First-principles data

Calculations on tetragonal Sr₃HfTi₂O₉ (P4/mmm, tetragonal) (under biaxial strain of -0.5% in the (100) plane) with GGA-PBEsol yield an electron effective mass m* of 0.60 mₑ.
With PET-OMAD-S (machine-learned potential), we obtain for HfNbCN (P3m1) a ΔE_f of -1.20 eV atom⁻¹.